First-principles data

With PBEsol, we obtain for a bcc Mo bicrystal with Sb at its Σ3 (110) twist boundary (one solute per 0.84 nm² of boundary area) (remark: the same calculation in r2SCAN missed its lab check) a segregation energy from a substitutional site in bulk Mo (negative if bound) (most stable site) of -0.19 eV. Calculations on Ge at the Mo(001)/TiN(001) coincidence interface (solute occupying an Mo site 1.6 Å from the interface plane, one per 0.79 nm², surface cells matched 8:9, rotated by 45°, TiN strained -0.7% and -0.7%) with r2SCAN (remark: not checked against measurements; an idealized interface, with no sites tried inside the TiN) yield a segregation energy from a substitutional site in bulk Mo (negative if bound) of -1.21 eV.